formula	space group	theory	remark	result
V4P3	C2/m	r²SCAN	-	mean Bader basin volume (V) 9.9 Å³; mean Bader basin volume (P) 18.0 Å³
Nd3Tl	Pm-3m	r²SCAN	metallic, and in good metals electrons carry most of the heat	bulk over shear modulus 1.66; longitudinal sound speed 2.95 km/s; transverse sound speed 1.70 km/s; mean sound speed 1.89 km/s; Debye temperature 179 K; minimum lattice thermal conductivity 0.36 W/(m K)
AgCu8Se6	R-3	r²SCAN	-	nearest neighbours (Cu–Se) 2.39 Å; nearest neighbours (Ag–Se) 2.80 Å
La2PdCu3Al4	P-4m2	r²SCAN	-	shear modulus 31.4 GPa; Young's modulus 84.4 GPa; Poisson ratio 0.34; density 5.99 g/cm³; hydrostatic bulk modulus 90.4 GPa; universal anisotropy index 0.87